formula, theory, remark, result
gas-phase reaction e + Se(SH) → SH⁺ + Se + 2e, ωB97M-V//ωB97X-D3(BJ), not checked against measurements, thermochemical reaction threshold ΔE(0 K) 13.07 eV
Co(0001) with adsorbed CH₃N(C)CH₂CN(CH)CH₃, rev-vdW-DF2, -, smallest bond length between C of the adsorbate and Co of the surface 1.80 angstrom; smallest bond length between N of the adsorbate and Co of the surface 2.08 angstrom; largest C-N bond length inside the adsorbate 1.47 angstrom; intramolecular C–C bond length of the adsorbed species 1.53 angstrom
"loss of one Cl atom from adsorbed AlBrCl₃ to the Al/Sc-terminated Al₃Sc(111) surface, leaving AlBrCl₂* and Cl*", harmonic transition-state theory on r²SCAN+rVV10//rev-vdW-DF2, the same calculation in rev-vdW-DF2 missed its lab check on barriers, log10 k_fwd (s⁻¹) at 200 °C 9.0; log10 k_fwd (s⁻¹) at 300 °C 9.6; log10 k_fwd (s⁻¹) at 400 °C 10.0; log10 of the backward rate constant in site⁻¹ s⁻¹ at 300 °C and unit coverages 2.7
CH₂OH adsorbed on the (010) surface of NiSi with mixed Ni/Si termination (lattice parameters b < a < c), rev-vdW-DF2, -, smallest bond length between C of the adsorbate and Si of the surface 1.95 angstrom; smallest bond length between O of the adsorbate and Si of the surface 1.94 angstrom; C–H bond length in the adsorbate 1.10 angstrom; C–O bond length in the adsorbate 1.50 angstrom; O–H bond length in the adsorbate 1.01 angstrom